Computed values

| compound | symmetry | theory | ΔH_f [eV per atom] |
|---|---|---|---|
| Ba2SrAl3Ge3H3 | R3 | GGA-PBE | -0.51 |